| Crystal | Symmetry | Functional | Magnetic moment per atom [Bohr magnetons per atom] |
|---|---|---|---|
| Mg3ZnSe4 | Pmn21 | HSE06 | 0.00 |